Computed values

crystal, symmetry, system, method, remark, total energy with respect to the R-3c structure [meV/atom]
CoF3, Pm-3m, -, r2SCAN meta-GGA, doubtful: it includes the strain energy of another functional's geometry, 22.22
beta-Ga2O3, C2/m, -, SevenNet-l3i5 (machine-learned potential), -, -30.44
trigonal LiNbO3, -, space group Cc before optimization, DFT (PBE), -, -30.11
LaAgO3, Pm-3m, -, SevenNet-l3i5 (machine-learned potential), -, 197.7
KBe2BO3F2, R32, initial structure: C2, DFT-LDA, doubtful: it includes the strain energy of another functional's geometry, 0.03
LuAlO3, R3c, -, MACE-MPA-0 (machine-learned potential), -, -1.91
A-type Y2O3, P-3m1, -, r2SCAN meta-GGA, -, 7.50
AlCl3, P321, -, r2SCAN meta-GGA, -, 97.60